We ran rev-vdW-DF2 on NH<sub>2</sub>NH(ads) on Ir(111) with an initial acetylacetonate coverage of 1.9 per nm² (1.61 nm² cell, acac: acetylacetonate) (remark: this method missed its lab check on clean surfaces; the clean surface's cell may differ in width) and found that its change in adsorption energy from the clean surface (positive if weaker) is 0.36 eV.
We ran r²SCAN+rVV10 on a single Bi adatom on monolayer WSe2 (unreacted with the surface) (remark: this method missed its lab check) and found that its binding energy against the free atom (positive if bound) is 0.29 eV.
We ran optB86b-vdW on r²SCAN geometries on W diffusing by the vacancy mechanism in V<sub>2</sub>N in No. 162 (at a V lattice site with a paired V vacancy, rich limits bounded by the pure elements or by spontaneously forming vacancies, no competing compounds included) (remark: the same calculation in r2SCAN missed its lab check; a lower path may be missing; diffusion in real samples may be far faster) and found that its activation energy of diffusion with equilibrium vacancies (V-rich) is 5.89 eV and its activation energy of diffusion with equilibrium vacancies (N-rich) is 4.25 eV.
When F diffusion in bulk bcc W is calculated with DFT-PBEsol (remark: the same calculation in r2SCAN missed its lab check), the energy of the substitutional F above the most stable state of F there is 0.00 eV and the energy of the interstitial F above the most stable state of F there is 0.68 eV.
We ran HSE06 ΔSCF on r²SCAN geometries on an In atom (with a share of the trapped electrons; neighbours O at 2.11, 2.14 and 2.37 Å; nearest metal In at 3.08 Å; 1.81 Å from the defect) at an O vacancy (charge 0; the missing O was bonded to 2 In and 1 Ga; nearest metals In at 1.7 Å, In at 1.8 Å, Ga at 2.4 Å, Ga at 3.5 Å and In at 3.7 Å) in a-InGaZnO<sub>4</sub> (cooling rate 270 K/ps) (remark: not checked against measurements; a learned potential made the glass; includes a lasting rearrangement of the glass) and found that its core-level In 3d binding-energy shift (relative to its element's mean in the defect-free film) is -0.14 eV.
We ran transition-state theory with Eckart tunneling on r²SCAN-D4//ωB97X-D3(BJ) on the gas-phase oxidative-addition reaction [Ir(acac)(CO)] + H<sub>2</sub>O → [IrH(acac)(OH)(CO)] (acac: acetylacetonate) (remark: the same calculation in ωB97M-V missed its lab check on rates; overstated, as the saddle lies below the reactants; may be far slower at low pressure) and found that its log10 of the rate constant in cm³ molecule⁻¹ s⁻¹ (100 °C, high-pressure limit) is -9.3, its log10 of the rate constant in cm³ molecule⁻¹ s⁻¹ (200 °C, high-pressure limit) is -9.2, its log10 of the rate constant in cm³ molecule⁻¹ s⁻¹ (300 °C, high-pressure limit) is -9.2 and its log10 of the rate constant in cm³ molecule⁻¹ s⁻¹ (400 °C, high-pressure limit) is -9.2.
We ran DFT (r2SCAN) on S on the N site (S<sub>N</sub>) in beta-Si<sub>3</sub>N<sub>4</sub> (on N bonded to 3 Si at 1.74 Å on average, magnetization 1 μB per cell at charge -2 and 0 μB per cell at charge -3, not the lowest-energy form at charge -2) (remark: it has rearranged away from the named sites; one charge is never the lowest (negative U); a lower electronic state was found; such energies were too low in their lab check) and found that its vertical emission energy if radiative (electron capture at charge -2) is 0.10 eV, its vertical photoionization energy (electron release from charge -3) is 2.54 eV, its vertical emission energy if radiative (hole capture at charge -3) is 2.45 eV and its vertical photoionization energy (hole release from charge -2) is 4.89 eV.
When the reaction TaCp(NH)(CO)* → TaCpN(CO)* + H* on N-terminated ε-TaN(10-11) is calculated with rev-vdW-DF2 (remark: this method missed its lab check), the activation barrier from the adsorbed reactant is 1.22 eV.
We ran B3LYP-D4/C-PCM on the second transition state in the aqueous cleavage of the Si-N bond of Si(NH2)3-N(SiH3)2 (a cluster model of silicon nitride) by water (helped by H2PO4⁻) (3 further explicit waters, etchant at 1 mol/L, associative path; at this point: H transfer) and found that its Si-N distance (bond to the leaving group) is 1.771 Å and its magnitude of the imaginary frequency is 579 cm-1.
We ran r²SCAN-D4//PBE0-D3(BJ) on the gas-phase reaction MoOCl4 + SiH4 → Mo(O)HCl3 + SiH3Cl (remark: not checked against measurements) and found that its reaction enthalpy at 298 K is -14.1 kJ/mol.
When a pair of neutral H and Ta atoms in vacuum (lowest-energy spin-unrestricted solution found) is calculated with scalar-relativistic r²SCAN, the expectation value of S² (1.3 Å apart) is 6.01 and the expectation value of S² (1.4 Å apart) is 6.01.
We ran r²SCAN on r²SCAN+rVV10 geometries on the adsorbed product of the step HfCl4 → HfCl3* + Cl* on clean (0001) surface of hexagonal La<sub>2</sub>O<sub>3</sub> (0.83 nm⁻² coverage) (remark: the product may have lower forms) and found that its shift of the vacuum level by the adsorbate (relative to the adsorbate-free surface) is 1.52 eV.
When an O atom (bonded to 2 Al at 1.75 to 1.84 Å and 2 Zn at 2.01 to 2.12 Å; 0.1 Å into the amorphous Al2O3 from the interface) in a stack of amorphous Al<sub>2</sub>O<sub>3</sub>/amorphous InGaZn<sub>4</sub>O<sub>7</sub> heterostructure is calculated with r²SCAN ΔSCF on HSE06 geometries (remark: atoms' shifts narrowly missed their lab check; one small model of the interface; includes this model's interface dipole), the core-level O 1s binding-energy shift (relative to the mean line inside the amorphous InGaZn4O7) is 0.45 eV.
We ran DFT (r2SCAN) on Sn diffusing by the vacancy mechanism in RuAl in No. 221 (substitutional on the Al site, paired with V_Al) (remark: this method missed its lab check; a structure wasn't relaxed in its final electronic state; the vacancy wasn't relaxed in its final electronic state) and found that its activation energy of diffusion at a fixed vacancy concentration is 3.22 eV.
We ran HSE06 on r²SCAN geometries on the 90° Shockley partial in Ge in Fd-3m (Burgers vector 1/6⟨112⟩, line along ⟨110⟩, glide plane (111), core structure: glide set, with the double-period reconstruction, dipole array with cores 20 Å apart) (remark: not checked against measurements) and found that its line energy (core, elastic and stacking fault parts) is 0.484 eV/Å.
When the etch step (*O)3Hf(OH) + HCl(g) → (*O)3HfCl + H2O(g) (HCl replacing OH; Hf in place of the reacting Si atom) on OH-terminated SiO<sub>2</sub>(101) (α-cristobalite, single silanols, 4.9 OH nm⁻²) (A<sub>cell</sub> = 1.63 nm²) is calculated with RPBE//r²SCAN+rVV10 (remark: not checked against measurements), the reaction energy (from the separated reactants to the separated products) is -0.44 eV, the reaction energy (from the separated reactants to the adsorbed products, before desorption) is -0.73 eV and the desorption energy of the gaseous product is 0.30 eV.